DFT results

* barium aluminum niobate (Ba₂AlNbO₆) (P4/mmm, tetragonal): r²SCAN theoretical band-gap energy 0.60 eV